First-principles data

- GaAl3P4 (P-43m), Na on Al's site, an ordered alloy, with the pure elements as reservoirs: r2SCAN with HSE06 band edges (remark: not checked against measurements) formation energy with Fermi level in mid gap 3.38 eV, most stable charge with Fermi level in mid gap -1 e
- m-zirconium oxide, Tc-on-Zr substitution (TcZr), total magnetic moment 0 μB for q = +3 and 1 μB for q = +2: HISS + one-dimensional multiphonon theory with HSE06 coupling (remark: the host also self-traps holes; other routes probably dominate; the repulsion is overstated; such values missed their lab check badly, and real capture can be far faster) direct multiphonon capture cross-section at 300 K (hole capture at charge +2) 9.2e-22 cm²
- AlI3 on the CH3-modified Al3Ta(110) slab (aluminum termination, initial CH3 surface density 8.6 per nm²), slab cell with a surface area of 1.4 nm²: r2SCAN+rVV10//rev-vdW-DF2 (remark: the layer has a lower arrangement that the search missed; a rough estimate, and no saddle; the path's top lies elsewhere) energy to press the molecule through the layer, relative to the gas 1.85 eV
- a-InGaZnO (In:Ga:Zn = 1:3:2), Zn atom (bonded to 4 O; 3.31 Å from the defect) at an O vacancy (charge 0; the missing O was bonded to 1 In and 2 Ga; nearest metals Ga at 1.8 Å, In at 1.8 Å, Ga at 2.8 Å, Ga at 3.3 Å and Zn at 3.3 Å): r²SCAN (remark: not checked against measurements; a learned potential made the glass; with the core hole its sign may differ) initial-state Zn 1s binding-energy shift (relative to its element's mean in the defect-free film) 0.06 eV, initial-state Zn 1s binding-energy shift (relative to the same atom without the defect) -0.10 eV
- Ge(111) with a full layer of F, one on each top Ge atom, etch step (*Ge)3GeF + Cl2(g) → (*Ge)2GeClF + *GeCl (Cl2 breaking the Ge-Ge back bond), 1.25 nm² slab cell: HSE06-D3(BJ)//r2SCAN+rVV10 (remark: not checked against measurements) reaction energy (from the separated reactants to the product, at the best site found) -0.36 eV
- amorphous oxide of In and Zn in the atomic ratio 1:3, Zn atom (bonded to 4 O; 3.51 Å from the defect) at an O vacancy holding one H (charge -1; as H on metal; the missing O was bonded to 1 In and 3 Zn; nearest metals Zn at 1.5 Å, Zn at 1.9 Å, In at 2.2 Å, Zn at 2.7 Å and Zn at 2.9 Å): r²SCAN (remark: such values missed their lab check; a learned potential made the glass; it may ionize in a larger cell; metals trap two of the electrons, and in HSE06 such forms are almost never as stable as charge +1) quadrupole coupling C_Q of ⁶⁷Zn 18.3 MHz, field-gradient asymmetry η 0.60
- shorted parallel-plate capacitor made of (0001)-oriented WZ Al0.75Y0.25N and (111)-oriented, nitrogen-terminated HfN electrodes, thickness = 8 cation planes, lower-concentration cation in ordered zigzag chains, misfit strain applied to the rock-salt HfN electrodes, abrupt interfaces and a single domain assumed: r2SCAN+rVV10 (remark: not checked against measurements; an electrode reconstructed) out-of-plane polarization in the film's middle as a share of the bulk's 98 %
- single Ir atom adsorbed on Os(0001): GGA-PBEsol (remark: the same calculation in r2SCAN+rVV10 missed its lab check on barriers) hopping diffusion barrier in the easiest direction 0.684 eV
- a-InGaZnO (In:Ga:Zn = 5:1:6), In atom (bonded to 4 O; to 6 O without the defect; 2.23 Å from the defect) at an O vacancy holding one H (charge -1; as H on metal; the missing O was bonded to 4 In; nearest metals In at 1.5 Å, In at 2.1 Å, In at 2.2 Å, In at 2.5 Å and Zn at 3.7 Å): r²SCAN (remark: not checked against measurements; a learned potential made the glass; it may ionize in a larger cell; metals trap two of the electrons, and in HSE06 such forms are almost never as stable as charge +1; without the cell's charged background, about 0.2 eV higher per unit of positive charge; with the core hole its sign may differ) initial-state In 1s binding-energy shift (relative to its element's mean in the defect-free film) 0.23 eV, initial-state In 1s binding-energy shift (relative to the same atom without the defect) 0.17 eV
- surface decomposition of CH3CH(CH3)NCH2* to CH3CH(CH3)NCH* + H* on the Al termination of NiAl(100): optB88-vdW//rev-vdW-DF2 (remark: the same calculation in rev-vdW-DF2 missed its lab check) activation barrier from the adsorbed reactant 0.66 eV, energy of the transition state relative to the gas-phase reactant -2.19 eV
- reactant complex of the gas-phase oxidative addition Ir(Me-amd)(CO)2 + SiH2Cl2 → Ir(Me-amd)(SiH2Cl)Cl(CO)2, singlet; Me-amd: N,N'-dimethylacetamidinate: ωB97M-V//ωB97X-D3(BJ) (remark: not checked against measurements) enthalpy at 298 K relative to the separated reactants -26.8 kJ/mol
- niobium disilicide (#180), vacancy-mediated Li diffusion, at a Si lattice site with a paired Si vacancy, rich limits bounded by the pure elements or by spontaneously forming vacancies, no competing compounds included: optB86b-vdW on r2SCAN geometries (remark: the same calculation in r2SCAN missed its lab check; diffusion in real samples may be far faster) activation energy of diffusion with equilibrium vacancies (Nb-rich) 2.29 eV, activation energy of diffusion with equilibrium vacancies (Si-rich) 3.09 eV